- gaseous La2(C4H14NSi2)6 in the saturated vapor over solid La2(C4H14NSi2)6 (C4H14NSi2 has SMILES C[SiH](C)[N-][SiH](C)C), molecular crystal, space group P-1, 2 formula units per primitive cell: rev-vdW-DF2 (remark: this method missed its lab check on differences between like compounds; melting and decomposition are ignored; this method overstates metal-organics' vapor pressures, on average over tenfold; this functional's sublimation energies depend on the pseudopotentials) mole fraction (at the temperature where the vapor pressure is 1 Torr) 3.1e-06
- gaseous Ga2(mmp)2Cl4 in the saturated vapor over solid Ga2(mmp)2Cl4, molecular crystal, space group P21/c, 2 formula units per primitive cell: r2SCAN-D4//rev-vdW-DF2 (remark: the same calculation in rev-vdW-DF2 missed its lab check on differences between like compounds; melting and decomposition are ignored; this method overstates metal-organics' vapor pressures, on average over tenfold) mole fraction (at the temperature where the vapor pressure is 1 Torr) 1
- gaseous Nb2Cl10 in the saturated vapor over solid Nb2Cl10, molecular crystal, space group P21/c, 2 formula units per primitive cell: r2SCAN+rVV10//rev-vdW-DF2 (remark: the same calculation in rev-vdW-DF2 missed its lab check on differences between like compounds; melting and decomposition are ignored) mole fraction (at the temperature where the vapor pressure is 1 Torr) 7.2e-05
- gaseous GaC3Cl2H9OSi in the saturated vapor over solid Ga2(OSiMe3)2Cl4, molecular crystal, space group P21/c, 2 formula units per primitive cell, hypothetical packing copied from the Al analogue: PBE0-D4//rev-vdW-DF2 (remark: the same calculation in rev-vdW-DF2 missed its lab check on differences between like compounds; melting and decomposition are ignored; this method overstates metal-organics' vapor pressures, on average over tenfold) mole fraction (at the temperature where the vapor pressure is 1 Torr) 5e-11
- gaseous Zr2Cl8 in the saturated vapor over solid ZrCl4, chain structure, space group P2/c, 2 formula units per primitive cell: PBE0-D4//rev-vdW-DF2 (remark: the same calculation in rev-vdW-DF2 missed its lab check on differences between like compounds; melting and decomposition are ignored) mole fraction (at the temperature where the vapor pressure is 1 Torr) 7.9e-05
- gaseous HfC10H30N6Si in the saturated vapor over solid Hf2(C6H18N4Si)2(NMe2)4 (C6H18N4Si has SMILES CN(C)[Si]([N-2])(N(C)C)N(C)C), molecular crystal, space group P21/c, 2 formula units per primitive cell: PBE0-D4//rev-vdW-DF2 (remark: the same calculation in rev-vdW-DF2 missed its lab check on differences between like compounds; melting and decomposition are ignored; this method overstates metal-organics' vapor pressures, on average over tenfold) mole fraction (at the temperature where the vapor pressure is 1 Torr) 1.7e-20
- gaseous Ru3(CO)12 in the saturated vapor over solid Ru3(CO)12, molecular crystal, space group P21/c, 4 formula units per primitive cell: r2SCAN-D4//rev-vdW-DF2 (remark: the same calculation in rev-vdW-DF2 missed its lab check on differences between like compounds; melting and decomposition are ignored; this method overstates metal-organics' vapor pressures, on average over tenfold) mole fraction (at the temperature where the vapor pressure is 1 Torr) 1
- gaseous ZnC8H19NO in the saturated vapor over solid Zn2(C6H14NO)2(Et)2 (C6H14NO has SMILES CC([O-])CCN(C)C), molecular crystal, space group P-1, 2 formula units per primitive cell: r2SCAN+rVV10//rev-vdW-DF2 (remark: the same calculation in rev-vdW-DF2 missed its lab check on differences between like compounds; melting and decomposition are ignored; the volume may be wrong, to judge by measurements) mole fraction (at the temperature where the vapor pressure is 1 Torr) 0.00063
- gaseous In2(C7H17N2O)2(Me)4 in the saturated vapor over solid In2(C7H17N2O)2(Me)4 (C7H17N2O has SMILES CN(C)CC([O-])CN(C)C), molecular crystal, space group P-1, 1 formula unit per primitive cell, an ordered model of a disordered crystal: r2SCAN-D4//rev-vdW-DF2 (remark: the same calculation in rev-vdW-DF2 missed its lab check on differences between like compounds; melting and decomposition are ignored; this method overstates metal-organics' vapor pressures, on average over tenfold; a very soft mode may overstate the entropy and pressure) mole fraction (at the temperature where the vapor pressure is 1 Torr) 1
- gaseous MoOF4 in the saturated vapor over solid MoOF4, chain structure, space group P21/c, 8 formula units per primitive cell: r2SCAN-D4//rev-vdW-DF2 (remark: the same calculation in rev-vdW-DF2 missed its lab check on differences between like compounds; melting and decomposition are ignored) mole fraction (at the temperature where the vapor pressure is 1 Torr) 0.96
- gaseous Zn2(C5Me5)2 in the saturated vapor over solid Zn2(C5Me5)2, molecular crystal, space group P-1, 2 formula units per primitive cell: rev-vdW-DF2 (remark: this method missed its lab check on differences between like compounds; melting and decomposition are ignored; this method overstates metal-organics' vapor pressures, on average over tenfold; a very soft mode may overstate the entropy and pressure; this functional's sublimation energies depend on the pseudopotentials) mole fraction (at the temperature where the vapor pressure is 1 Torr) 1
- gaseous InC12H27O3 in the saturated vapor over solid In2(OtBu)6, molecular crystal, space group P-1, 1 formula unit per primitive cell, an ordered model of a disordered crystal: r2SCAN-D4//rev-vdW-DF2 (remark: the same calculation in rev-vdW-DF2 missed its lab check on differences between like compounds; melting and decomposition are ignored; this method overstates metal-organics' vapor pressures, on average over tenfold; a very soft mode may overstate the entropy and pressure) mole fraction (at the temperature where the vapor pressure is 1 Torr) 2.7e-09
- gaseous GaC2H9N2 in the saturated vapor over solid Ga2(C2H7N2)2H4 (C2H7N2 has SMILES CN(C)[NH-]), molecular crystal, space group Cc, 2 formula units per primitive cell: r2SCAN+rVV10//rev-vdW-DF2 (remark: the same calculation in rev-vdW-DF2 missed its lab check on differences between like compounds; melting and decomposition are ignored) mole fraction (at the temperature where the vapor pressure is 1 Torr) 1.4e-07
- gaseous Ga2(C2H6NO)2(Me)4 in the saturated vapor over solid Ga2(C2H6NO)2(Me)4 (C2H6NO has SMILES CN(C)[O-]), molecular crystal, space group P21/c, 2 formula units per primitive cell: r2SCAN-D4//rev-vdW-DF2 (remark: the same calculation in rev-vdW-DF2 missed its lab check on differences between like compounds; melting and decomposition are ignored; this method overstates metal-organics' vapor pressures, on average over tenfold) mole fraction (at the temperature where the vapor pressure is 1 Torr) 1
- gaseous MnC5O5 in the saturated vapor over solid Mn2(CO)10, molecular crystal, space group C2/c, 2 formula units per primitive cell: r2SCAN+rVV10//rev-vdW-DF2 (remark: the same calculation in rev-vdW-DF2 missed its lab check on differences between like compounds; melting and decomposition are ignored) mole fraction (at the temperature where the vapor pressure is 1 Torr) 1.6e-06
- gaseous Nb2Cl6O2 in the saturated vapor over solid NbOCl3, chain structure, space group P-421m, 4 formula units per primitive cell: rev-vdW-DF2 (remark: this method missed its lab check on differences between like compounds; melting and decomposition are ignored; the crystal's vibrations may need more k-points; this functional's sublimation energies depend on the pseudopotentials) mole fraction (at the temperature where the vapor pressure is 1 Torr) 1.8e-05
- gaseous Al2(C2H7N2)2(Me)4 in the saturated vapor over solid Al2(C2H7N2)2(Me)4 (C2H7N2 has SMILES CN(C)[NH-]), molecular crystal, space group P-1, 1 formula unit per primitive cell, hypothetical packing copied from the Ga analogue: rev-vdW-DF2 (remark: this method missed its lab check on differences between like compounds; melting and decomposition are ignored; this method overstates metal-organics' vapor pressures, on average over tenfold; a very soft mode may overstate the entropy and pressure; this functional's sublimation energies depend on the pseudopotentials) mole fraction (at the temperature where the vapor pressure is 1 Torr) 1
- gaseous Cu4(C3F5O2)4 in the saturated vapor over solid Cu4(C3F5O2)4 (C3F5O2 has SMILES O=C([O-])C(F)(F)C(F)(F)F), molecular crystal, space group P-1, 2 formula units per primitive cell, an ordered model of a disordered crystal: rev-vdW-DF2 (remark: this method missed its lab check on differences between like compounds; melting and decomposition are ignored; this method overstates metal-organics' vapor pressures, on average over tenfold; the crystal's bond lengths may be wrong, to judge by measurements; a very soft mode may overstate the entropy and pressure; this functional's sublimation energies depend on the pseudopotentials) mole fraction (at the temperature where the vapor pressure is 1 Torr) 1
- gaseous Zn2Cl4 in the saturated vapor over solid ZnCl2, framework structure, space group I-42d, 2 formula units per primitive cell: r2SCAN+rVV10//rev-vdW-DF2 (remark: the same calculation in rev-vdW-DF2 missed its lab check on differences between like compounds; melting and decomposition are ignored) mole fraction (at the temperature where the vapor pressure is 1 Torr) 0.015
- gaseous ZnC7H15NS2 in the saturated vapor over solid Zn2(S2CNEt2)2(Et)2, molecular crystal, space group P21/c, 2 formula units per primitive cell: r2SCAN-D4//rev-vdW-DF2 (remark: the same calculation in rev-vdW-DF2 missed its lab check on differences between like compounds; melting and decomposition are ignored; this method overstates metal-organics' vapor pressures, on average over tenfold) mole fraction (at the temperature where the vapor pressure is 1 Torr) 1
- gaseous CuC10H19N2 in the saturated vapor over solid Cu2(C10H19N2)2 (C10H19N2 has SMILES CC(C)(C)N=C1CCC(C)(C)[N-]1), molecular crystal, space group P21/c, 2 formula units per primitive cell: rev-vdW-DF2 (remark: this method missed its lab check on differences between like compounds; melting and decomposition are ignored; this method overstates metal-organics' vapor pressures, on average over tenfold; a very soft mode may overstate the entropy and pressure; this functional's sublimation energies depend on the pseudopotentials) mole fraction (at the temperature where the vapor pressure is 1 Torr) 3.9e-16
- gaseous Zn4(dmae)4(Me)4 in the saturated vapor over solid Zn4(dmae)4(Me)4, molecular crystal, space group P42/n, 2 formula units per primitive cell: r2SCAN+rVV10//rev-vdW-DF2 (remark: the same calculation in rev-vdW-DF2 missed its lab check on differences between like compounds; melting and decomposition are ignored) mole fraction (at the temperature where the vapor pressure is 1 Torr) 0.53
- gaseous CuC7H12N3 in the saturated vapor over solid Cu2(C7H12N3)2 (C7H12N3 has SMILES C1CN=C2[N-]CCCN2C1), molecular crystal, space group P21/c, 2 formula units per primitive cell: r2SCAN+rVV10//rev-vdW-DF2 (remark: the same calculation in rev-vdW-DF2 missed its lab check on differences between like compounds; melting and decomposition are ignored; a very soft mode may overstate the entropy and pressure) mole fraction (at the temperature where the vapor pressure is 1 Torr) 1.8e-13
- gaseous Hf2I8 in the saturated vapor over solid HfI4, chain structure, space group C2/c, 4 formula units per primitive cell: rev-vdW-DF2 (remark: this method missed its lab check on differences between like compounds; melting and decomposition are ignored; the crystal's vibrations may need more k-points; this functional's sublimation energies depend on the pseudopotentials) mole fraction (at the temperature where the vapor pressure is 1 Torr) 4.2e-08